Simulation summary

formula & symmetry & case & functional & remark & result \\
\hline
oxidative attack of H$_{2}$O$_{2}$ on the In–P bond of the In(OH)$_{2}$(H$_{2}$O)–PH$_{2}$ cluster model of InP in water & - & 1 explicit waters beyond the reactants, c(etchant) = 1 mol/L, multistep oxidation & LC-ωPBE-D3(BJ)/SMD//B3LYP-D4 & this method missed its lab check; the change with temperature is unreliable; the metal has fewer neighbors than in many solids, so may react far more easily than its film; the metal may hold too few waters; ωB97M-V's barriers on metals are below measured ones & lg(k/s⁻¹) per bond from Eyring theory at 80 °C and c(etchant) = 1 mol/L -9.2 \\
hydroxylated α-Al$_{2}$O$_{3}$(0001) surface with 15.3 bridging OH groups per nm² & - & band of the rock of CH3 bonded to O (4 modes per cell) at the reacting site after the step O-H* + SiPh(OMe)3 → O-SiPh(OMe)2* + MeOH, computational cell 1.4 nm² in area & r²SCAN+rVV10 & such values missed their lab check in r2SCAN+rVV10; the product may have lower forms & position of the band's lowest-lying mode in the harmonic approximation 1171 1/cm; harmonic frequency ω of the band's highest-frequency mode 1208 1/cm \\
4H-silicon carbide & - & carbon monovacancy adjacent to carbon-site sulfur (VC–SC), 4H polytype, charge +1, Cs symmetry, atom: the defect's S, with 4 Si as neighbours & HSE06 at r²SCAN's lattice & - & Einstein frequency along the stiffest axis (all other atoms fixed) 422 1/cm \\
fluorinated m-ZrO$_{2}$($\bar{1}$11), F areal density 18.0 × 10¹⁴ cm⁻² & - & reaction Zr* + F* + HI(g) → ZrI* + HF(g) at a top Zr atom (originally bonded to 6 F; already out on the surface, 6.4 Å from its lattice site), restructured surface, 1.33 nm² supercell & r²SCAN+rVV10 & not checked against measurements; the surface has many rebuilt forms, and lower ones may exist; the surface is metastable, as it has a lower form & reaction energy of ligand uptake 0.33 eV \\
bare tetragonal W2N(001), of the β-Mo2N type & - & ordered monolayer of the thiol C8H18S (R-SH → RS* + ½ H2, R = octyl), 3.64 molecules per nm², 2 per cell & BEEF-vdW on rev-vdW-DF2 geometries & not checked against measurements; the uncoated surface has a lower, rebuilt form & reaction energy per molecule relative to the uncoated surface and gas-phase molecules (negative = favorable) -2.37 eV \\
clean Si$_{0.75}$Ge$_{0.25}$(001)-(2×1) at the in-plane lattice constant of Si (−1.0% strain) & - & reaction N (adatom) + Si (top layer) → N (top layer) + Si (adatom) (an adatom's exchange into the top layer), slab model with a 2.36 nm² lateral cell & RPBE//r²SCAN+rVV10 & not checked against measurements; one random arrangement of the alloy & energy change of the reaction 0.52 eV; reaction energy for forming the product at the most favourable site found 0.34 eV \\
rutile tin dioxide & P4$_{2}$/mnm & tin-site cobalt (CoSn), overall spin moment 1 μB when the defect charge is 0, 2 μB when it is -1, metastable arrangement when it is -1 & HISS + one-dimensional multiphonon theory with HSE06 coupling & a lower electronic state was found; other routes probably dominate; such values missed their lab check badly, and real capture can be far faster & direct multiphonon hole capture cross-section at 300 K, charge state -1 2.3e-19 cm² \\
Ge4SeS3 & P-1 & Er on Ge's site, an ordered alloy, on the 2i site with 3 S neighbours at a mean 2.44 Å & r²SCAN+rVV10 & - & nearest-neighbor Er-S distance (charge state +1) 2.71 Å; Er displacement from the ideal lattice site, charge state +1 0.45 Å \\
hydroxylated monoclinic HfO2(001), with 7.6 bridging OH per nm² & - & surface Hf atom (bonded to 6 O, and to N of the adsorbate; 1.1 Å below the adsorbate-free surface's top heavy atom) beside reacted Sn(NMe2)4 (turned into C8H25N4Sn (with H from the slab, on Hf and O)), coverage 0.95 per nm² & HSE06 ΔSCF on r²SCAN+rVV10 geometries & its lab check passed, but had no case like this; its calibration, in a metal, may not carry over; other products may be lower; less sure for a transition metal in a compound & Hf 4f7/2 binding energy (referenced to the vacuum level of the adsorbate-free surface, calibrated to one measured line) 21.48 eV \\
hafnium carbide & Fm$\bar{3}$m & neutral hafnium monovacancy (VHf), Δμ$_{i}$ ≤ 0 and vacancy E$_{f}$ ≥ 0 as the only bounds on the rich limits, no limits from other compounds & RPBE on r²SCAN geometries & not checked against measurements; the vacancy reconstructs & Hf-rich formation energy 7.36 eV; C-rich formation energy 6.24 eV \\
gaseous PMe2(OSiMe3) & - & name: dimethyl(trimethylsiloxy)phosphine & binary-encounter-Bethe (BEB) theory on G0W0 levels//ωB97X-D3(BJ) & not checked against measurements & 70 eV total electron ionisation (EI) cross-section 24.8 Å²; 100 eV total electron ionisation (EI) cross-section 23.8 Å²; 200 eV total electron ionisation (EI) cross-section 18.6 Å²; 500 eV total electron ionisation (EI) cross-section 10.7 Å²; 1000 eV total electron ionisation (EI) cross-section 6.46 Å² \\
bixbyite indium oxide & Ia$\bar{3}$ & oxygen-site tellurium (TeO), overall spin moment 0 μB when the defect charge is +6, 1 μB when it is +5, metastable arrangement when it is +6 & HISS & it has rearranged away from the named sites; a lower state was found; one charge is never the lowest (negative U); an unsure charge correction; from an extrapolated curve; such values missed their lab check & relaxation energy in charge state +5, from the equilibrium geometry of charge state +6 2.33 eV \\
3C-gallium phosphide & - & phosphorus-site tellurium adjacent to gallium-site silicon (TeP–SiGa), charge +1, spin 1/2, about C3v symmetry, nucleus: Si with 3 P at 2.24 Å and 1 Te at 2.87 Å, part of the defect and with the most spin & HSE06 & this charge is never the stable one; the isotropic part lacks core polarization & smallest-magnitude principal value of the ²⁹Si hyperfine tensor -181 MHz; middle principal silicon-29 HFC value by magnitude -181 MHz; ²⁹Si principal hyperfine coupling constant of largest magnitude -321 MHz \\
the gas-phase ion-pair formation e⁻ + GaH2(hmds) → GaH(hmds)⁺ + H⁻ + e⁻ & - & hmds: bis(trimethylsilyl)amido & r²SCAN-D4//ωB97X-D3(BJ) & not checked against measurements & thermodynamic threshold (T = 0 K) 8.46 eV \\
the first transition state in the aqueous oxidation of the Ga-As bond of Ga(OH)2(H2O)-AsH2 (a cluster model of GaAs) by H2O2 & - & 3 further explicit waters, etchant at 1 mol/L, multistep oxidation; at this point: Ga-O forms, Ga-O breaks and 3 H transfers & B3LYP-D4/C-PCM & - & gallium–arsenic separation along the bond to the leaving group 2.428 Å; imag. freq. (abs. value) 509 1/cm; length of the forming Ga–O bond 2.004 Å; ∠(incoming group···central atom–leaving group) 103 degrees \\
RuTi & Pm$\bar{3}$m & dissolved Na, Δμ$_{i}$ ≤ 0 and vacancy E$_{f}$ ≥ 0 as the only bounds on the rich limits, no limits from other compounds & r2SCAN & this method missed its lab check; this route is in doubt & equilibrium activation energy for diffusion by the Ru vacancy mechanism, relative to its most stable site (Ru-rich limit) 9.35 eV; equilibrium activation energy for diffusion by the Ru vacancy mechanism, relative to its most stable site (Ti-rich limit) 5.24 eV \\
2H-tungsten diselenide & - & selenium-site oxygen adjacent to tungsten-site niobium (OSe–NbW), 2H polytype, at the measured lattice, charge -1, Cs symmetry, local vibrational mode: the 3rd highest of 5 & PBEsol & - & ω$_{harm}$ 471 1/cm \\
Rh_Mo defect 3.0 Å below the Mo(100) surface & - & - & rev-vdW-DF2 & - & Rh z-coordinate relative to the top atoms of the clean slab (positive towards vacuum) -3.04 Å; off-site displacement of Rh 0.02 Å; shortest Rh–Mo distance 2.73 Å; Bader charge on Rh -0.82 e; largest host-lattice atomic displacement u$_{max}$ 0.20 Å \\
Cl_O in low-density a-InGaZnO$_{4}$ (5.53 g/cm³) & - & host O site (original neighbors: Ga 1.85 Å, Zn 1.93 Å, In 2.14 Å), Fermi level: CBM, references: 1/2 Cl$_{2}$, 1/2 O$_{2}$ & HISS & a learned potential made the glass; not checked against measurements; one site in one model; includes a lasting rearrangement of the glass & E^f (q = +1) 1.36 eV \\
Cl diffusion along the Σ5 (210)[001] symmetric tilt grain boundary in fcc Ir & - & - & RPBE & the same calculation in r2SCAN missed its lab check & substitutional Cl energy relative to the most stable Cl site there 0.25 eV; excess energy of the Cl_Ir–V_Ir defect complex over the most favorable Cl state there 0.00 eV; excess energy of interstitial or interstitialcy Cl over the most favorable Cl state there 1.34 eV \\
gas-phase dissociative electron attachment e⁻ + CoEt(CO)4 → CoEt(CO)3⁻ (rearranged) + CO & - & - & r²SCAN-D4//ωB97X-D3(BJ) & not checked against measurements; the double hybrid and the other functionals disagree & thermodynamic threshold (T = 0 K) -0.35 eV \\
layer of atomic O on the Si/Ti-terminated C54-TiSi2(131) surface & - & axes a < b < c, 5.4 O atoms/nm² & r²SCAN+rVV10 on rescaled rev-vdW-DF2 geometries & the same calculation in rev-vdW-DF2 missed its lab check on pure metals & mean adsorption energy per adsorbed O atom with respect to gaseous H$_{2}$O minus H$_{2}$, negative = exothermic -1.78 eV \\
reaction Ru(CH2CHCH2)2(cod)* → Ru(CH2CHCH2)(cod)* + CH2CHCH2* on Ru(0001) precovered with 1.9 CH2CHCH2 per nm² & - & 1.59 nm² cell, cod: 1,5-cyclooctadiene & harmonic transition-state theory on r²SCAN+rVV10//rev-vdW-DF2 & the same calculation in rev-vdW-DF2 missed its lab check on clean surfaces' barriers; the path may rise further; a lower path may have been missed; any barrier to entering the layer is left out; only an estimate, as no saddle converged; may be too fast, as any rise to the separated fragments isn't counted & log₁₀ of the reaction probability per gas-surface collision at 300 °C, without blocking by the layer 0.0 \\
amorphous SiO$_{2}$ surface carrying 4.1 × 10¹⁴ OH/cm² & - & band of the Hf-Cl stretch of Cl bonded to Hf (mixed with the torsion of OH bonded to Si; 2 modes per cell) at the reacting site after the step O-H* + HfCl4 → O-HfCl3* + HCl, computational cell 1.5 nm² in area & PBEsol & such values missed their lab check in r2SCAN+rVV10; one small patch, and a learned potential made the glass; the product may have lower forms; less sure, as it couples to atoms that were held & harmonic vibrational frequency (intensity-weighted average) 406 1/cm \\
amorphous In-Ga oxide (In:Ga = 1:1) & - & H atom (neighbours Ga at 1.65 Å (which has 4 O), In at 2.12 Å (4 O); nearest O at 2.45 and 2.53 Å) at an O vacancy holding one H (charge +1; as H on metal; the missing O was bonded to 1 In and 2 Ga; nearest metals Ga at 1.9 Å, In at 2.2 Å, Ga at 2.4 Å, Ga at 2.9 Å and Ga at 3.5 Å) & LAK on r²SCAN geometries & such values missed their lab check, which had only other elements; a learned potential made the glass & C_Q(²H) 0.072 MHz; asymmetry parameter η of the electric field gradient tensor 0.04 \\
bare Si0.5Ge0.5(100), with buckled dimers (p(2×2)) & - & etch step CH3F(g) → CH3 (on 1 Ge) + F (on 1 Si) (CH3F breaking its C-F bond), 1.22 nm² cell & rev-vdW-DF2//r²SCAN+rVV10 & not checked against measurements; one random arrangement of the alloy & barrier height ΔE‡ above the adsorbed pre-reaction complex 0.25 eV; TS energy relative to isolated reactants -0.09 eV; activation energy of the reverse reaction 2.65 eV; effective activation energy E$_{a}$,eff (greatest rise from any state to any later state) 0.25 eV \\
a-In–Ga–Zn–O with cation ratio In:Ga:Zn = 5:1:6 & - & Zn atom (bonded to 4 O; 3.78 Å from the defect) at an O vacancy holding one H (charge -1; as H on metal; the missing O was bonded to 1 In, 1 Ga and 2 Zn; nearest metals Ga at 1.5 Å, Zn at 1.9 Å, In at 2.0 Å, Zn at 2.7 Å and Zn at 2.8 Å) & r2SCAN & not checked against measurements; a learned potential made the glass; it may ionize in a larger cell; metals trap two of the electrons, and in HSE06 such forms are almost never as stable as charge +1; without the cell's charged background, about 0.2 eV higher per unit of positive charge; with the core hole its sign may differ & Zn 1s binding energy shift without final-state effects, relative to the Zn average in the defect-free film 0.47 eV; Zn 1s BE shift (initial state only, same atom, defective minus pristine) 0.23 eV \\
tetragonal SrTiO3 & I4/mcm & vanadium (V, which isn't a vacancy) on Ti's site, charge +1 & r2SCAN & - & mean QTAIM charge q(O) of 3 atoms 1.8 Å from the centre of the defect -1.19 e; mean QTAIM charge q(O) of 3 atoms 2.0 Å from the centre of the defect -1.27 e; Bader effective charge of an individual Sr atom at a distance of 3.3 Å from the defect center 1.63 e; mean QTAIM charge q(Sr) of 7 atoms 3.4 Å from the centre of the defect 1.63 e; mean QTAIM charge q(Ti) of 2 atoms 3.9 Å from the centre of the defect 2.29 e; Bader effective charge of an individual O atom at a distance of 4.3 Å from the defect center -1.29 e \\
bare (110) face of GaAs & - & surface As atom (bonded to H and 3 Ga; 0.4 Å below the adsorbate-free surface's top heavy atom) beside the adsorbed product of the step H2O → OH* + H* (H2O dissociates at a bond to H), surface coverage 0.74 nm⁻² & r²SCAN on r²SCAN+rVV10 geometries & the product may have lower forms & Bader effective charge of arsenic in the ground state -0.28 e; atoms-in-molecules (AIM) charge on As with the core vacancy present and its charge counted -0.37 e \\
clean W(110) surface & - & C atom (bonded to 3 H and N; one of 9 alike) of intact adsorbed Ta(NMe2)5, surface coverage 0.88 nm⁻² & PBEsol ΔSCF on r²SCAN+rVV10 geometries & its lab check passed, but had no case like this; partly dissociated, with a bond stretched by over 18%; at best metastable, as a reacted form is lower & C 1s binding energy (referenced to the Fermi level, calibrated to one measured line) 285.15 eV \\
periclase (magnesium oxide) & - & magnesium-site technetium (TcMg), net magnetization 2 μB (q = +1), 1 μB (q = 0) & HISS & such values missed their lab check & relaxation energy in charge state +1, from the equilibrium geometry of charge state 0 1.27 eV; Huang–Rhys factor S for relaxation in charge state +1 from the geometry of charge state 0 15; effective vibrational energy ħΩ of the charge +1 state along the +1/0 configuration coordinate 80 meV; relaxation energy in charge state 0, from the equilibrium geometry of charge state +1 1.28 eV; Huang–Rhys factor S for relaxation in charge state 0 from the geometry of charge state +1 16; effective vibrational energy ħΩ of the charge 0 state along the +1/0 configuration coordinate 79 meV \\
amorphous In-Zn-O with In:Zn = 1:3 & - & O atom (bonded to 4 Zn; 3.04 Å from the defect) at interstitial H (charge -1; as H on metal; nearest metals Zn at 1.6 Å, Zn at 1.9 Å, In at 2.2 Å, Zn at 3.0 Å and Zn at 3.1 Å) & HSE06 on r²SCAN geometries & such values missed their lab check; a learned potential made the glass; usually not the lowest form at this charge & ¹⁷O quadrupole coupling constant (C_Q) 2.32 MHz \\